Calculated properties

RPBE gives a defect pair of a F atom occupying a S lattice site and a C atom occupying a S lattice site in 2H-molybdenum disulfide (2H structure, cell fixed at measured values, net charge 0, local symmetry C_3v) a mean separation of the defect's carbon atom from 3 neighbouring molybdenum atoms of 2.001 Å and a mean separation of the defect's fluorine atom from 3 neighbouring molybdenum atoms of 2.325 Å.